BiSSbTe2, 2D form / LDA (remark: doubtful) / EA: 5.2 eV
S2W, 2D form, bilayer, 0° twist, S atop S / LDA / EA: 4.2 eV
BiSbSe2Te, 2D form, bilayer, 180° twist, Se on top of Te / PBE0@PBE (remark: doubtful) / EA: 4.2 eV
PtSe2, 2D form, 2L, θ = 180°, Se atop Se / HSE06 / EA: 4.4 eV
Se2W, 2D form, two monolayers stacked with a 180° twist, selenium over hollow sites / LDA / EA: 3.9 eV
BiSbTe3, sheet, two layers, parallel, Te over Te / PBEsol+D3(BJ) / EA: 4.2 eV
In2SeS, sheet, two layers, turned 180°, Se over S / PBE+D3(BJ) (remark: doubtful) / EA: 4.8 eV
GeI2LaLu, 2D form, bilayer, 0° twist, I atop I / PBE+D3(BJ) (remark: doubtful) / EA: 4.3 eV